Computed values

MoF$_2$* dissociation to MoF* + F* on F/Mo(110) with an initial coverage of 3.6 F atoms/nm², 1.12 nm² cell
functional: RPBE//rev-vdW-DF2
E$_{TS}$ − E$_{IS}$, with the adsorbed reactant as initial state: 1.00 eV
reverse activation energy relative to the separately adsorbed products: 0.96 eV
transition-state energy relative to that on the clean surface, both referenced to the gas phase: 0.17 eV

the reaction CCO* → C2* + O* on Ru(0001)
functional: r²SCAN+rVV10//rev-vdW-DF2
remark: the same calculation in rev-vdW-DF2 missed its lab check
E$_{TS}$ − E$_{IS}$, with the adsorbed reactant as initial state: 1.96 eV

the reaction POF3* → PF3* + O* on Rh(211)
functional: r²SCAN+rVV10//rev-vdW-DF2
remark: the same calculation in rev-vdW-DF2 missed its lab check; the slab's lower magnetic state isn't used
E$_{TS}$ − E$_{IS}$, with the adsorbed reactant as initial state: 0.12 eV
E$_{TS}$ − E(gas-phase reactant): -0.92 eV